First-principles data

1. ScZr5 [P-62m]: r2SCAN formation energy -0.01 eV per atom
2. Sr2Pd [R-3m, No. 166]: r2SCAN formation energy -0.42 eV per atom
3. TiV3C2As2 [P3m1, No. 156]: r2SCAN formation energy -0.73 eV per atom
4. (HF)3(NF3) [P2_1, No. 4]: r²SCAN+D4 formation energy -1.21 eV per atom